When cubic VFeSb is calculated with PBE (remark: without LO-TO splitting), the ω_max(Γ) is 274 1/cm. When tetragonal Li2SrSnS4 in I-42m, #121 (at a pressure of 3 GPa) is calculated with PBEsol (remark: without LO-TO splitting), the ω_max(Γ) is 414 1/cm. We ran PBE on a two-dimensional (2D) nanosheet of SnBi2Te4 (remark: without LO-TO splitting) and found that its ω_max(Γ) is 140 1/cm. When tetragonal ordered AlP0.6As0.4 in I-4m2, #119 is calculated with PET-OMat-S+D3(BJ) (machine-learned potential) (remark: without LO-TO splitting), the ω_max(Γ) is 464 1/cm.